First-principles data

| compound | space group | functional | remark | result |
|---|---|---|---|---|
| In0.3125Ga0.6875As0.5625Sb0.4375/In0.125Al0.875As interface on In0.25Al0.75As(001) | - | HSE06 with spin–orbit coupling | - | electron barrier from In0.3125Ga0.6875As0.5625Sb0.4375 into In0.125Al0.875As 0.328 eV; hole barrier from In0.3125Ga0.6875As0.5625Sb0.4375 into In0.125Al0.875As 1.07 eV; calculated band gap Eg of In0.3125Ga0.6875As0.5625Sb0.4375 0.466 eV; calculated band gap Eg of In0.125Al0.875As 1.87 eV |
| KCl(100) (Fm-3m)/InGaSb2(001) (P-4m2) [zincblende (100)] | - | r2SCAN+rVV10 | - | work per unit area to separate the interface into two free surfaces 0.314 J m⁻²; shortest distance across the interface 2.96 Å; interface dipole Δ -1.08 eV |
| Y(0001) coating on CaF2(111) | - | r2SCAN+rVV10 | - | equilibrium interfacial distance d0 2.30 Å |
| TaS2(0001) (P6_3/mmc)/CdS(10-10) (P6_3mc) | - | r2SCAN+rVV10 | this method failed a lab check: work of separation | work per unit area to separate the interface into two free surfaces 0.303 J m⁻² |
| Zr3Ti3BeGe2 | P-62m | DFT (PBEsol) | - | B0 130 GPa |
| ZnTe(111)A (F-43m)/Zn2SiO4(21-31) (R-3), coincidence cell 2 | - | r2SCAN+rVV10 | - | work per unit area to separate the interface into two free surfaces 0.839 J m⁻²; shortest distance across the interface 1.96 Å; interface dipole Δ -0.547 eV |
| Zn2LiNa3Si2S8 | P-4, no. 81 | DFT (r2SCAN) | - | ε∞ (r2SCAN) 4.09 |
| BeGeAs2 | I-42d, no. 122 | DFT (r2SCAN) | - | ε∞ (r2SCAN) 11.13 |
| KMgF3(100) (Pm-3m)/BaO2(001) (I4/mmm), coincidence cell 2 | - | r2SCAN+rVV10 | - | work per unit area to separate the interface into two free surfaces 0.458 J m⁻²; shortest distance across the interface 2.47 Å; interface dipole Δ 0.430 eV |
| Ag5SbS4(110) (Cmc2_1) covered by Li2Se(111) (Fm-3m) | - | r2SCAN+rVV10 with HSE06 band edges | - | hole barrier from Li2Se into Ag5SbS4 0.600 eV; electron barrier from Ag5SbS4 into Li2Se 2.80 eV |
| Al2DySi | Cmcm, no. 63 | DFT (r2SCAN) | 4f moments left out | net spin moment 0.00 μB/atom |
| TbNiSb(100) (F-43m) covered by LiF(100) (Fm-3m) | - | r2SCAN+rVV10 with HSE06 band edges | 4f levels left out | hole barrier from LiF into TbNiSb -6.69 eV; electron barrier from TbNiSb into LiF 4.71 eV |
| SiC(110) (F-43m) covered by CaTiO3(100) (Pnma) | - | r2SCAN+rVV10 with HSE06 band edges | - | hole barrier from CaTiO3 into SiC -2.71 eV; electron barrier from SiC into CaTiO3 -1.01 eV |
| SiP2S6 in bilayer form | - | r2SCAN+rVV10 | this method failed a lab check: work of separation | energy per unit area required to separate the layers 0.266 J m⁻² |
| Ti2Zr2CdMgCa2O12 | P4_2, no. 77 | DFT (r2SCAN) | - | V/N 11.7 Å^3/atom |
| P3221 SiO2(10-10) on P42/mnm MgF2(110) | - | r2SCAN+rVV10 with HSE06 band edges | - | hole barrier from SiO2 into MgF2 1.86 eV; electron barrier from MgF2 into SiO2 0.0918 eV |
| P-3m1 ZrS2(0001) on P63mc InN(11-20), fit 3 | - | r2SCAN+rVV10 with HSE06 band edges | - | hole barrier from ZrS2 into InN -0.341 eV; electron barrier from InN into ZrS2 0.646 eV |
| BaSrTi2O6(100) (I4mm) [perovskite (110)]/SiGe(110) (F-43m) | - | r2SCAN+rVV10 | - | work per unit area to separate the interface into two free surfaces 1.44 J m⁻²; shortest distance across the interface 1.68 Å; interface dipole Δ -1.29 eV |
| Si0.09375Ge0.90625/Si on Si0.75Ge0.25(001) | - | HSE06 with spin–orbit coupling | - | electron barrier from Si0.09375Ge0.90625 into Si -0.500 eV; hole barrier from Si0.09375Ge0.90625 into Si 0.827 eV; calculated band gap Eg of Si0.09375Ge0.90625 0.634 eV; calculated band gap Eg of Si 0.961 eV |
| KBr(100) (Fm-3m)/InGaSb2(001) (P-4m2) [zincblende (100)], coincidence cell 2 | - | r2SCAN+rVV10 | - | work per unit area to separate the interface into two free surfaces 0.336 J m⁻²; shortest distance across the interface 3.39 Å; interface dipole Δ -1.12 eV |
| AgAlTe2(110) (I-42d) covered by Xe(110) (Fm-3m) | - | r2SCAN+rVV10 with HSE06 band edges | - | hole barrier from Xe into AgAlTe2 -2.65 eV; electron barrier from AgAlTe2 into Xe 2.36 eV |
| CuAlSe2(110) (I-42d)/CdTe(110) (F-43m) | - | r2SCAN+rVV10 | - | work per unit area to separate the interface into two free surfaces 0.320 J m⁻²; shortest distance across the interface 2.70 Å; interface dipole Δ 0.602 eV |
| GaAs0.8125P0.1875/Al0.125Ga0.875As interface on GaAs(001) | - | HSE06 with spin–orbit coupling | - | electron barrier from GaAs0.8125P0.1875 into Al0.125Ga0.875As -0.0371 eV; hole barrier from GaAs0.8125P0.1875 into Al0.125Ga0.875As 0.0168 eV; calculated band gap Eg of GaAs0.8125P0.1875 1.46 eV; calculated band gap Eg of Al0.125Ga0.875As 1.44 eV |
| YNbO4(010) (C2/c)/HfZrO4(001) (P-1) [baddeleyite (001)] | - | r2SCAN+rVV10 | - | work per unit area to separate the interface into two free surfaces 2.75 J m⁻²; shortest distance across the interface 2.23 Å; interface dipole Δ -0.282 eV |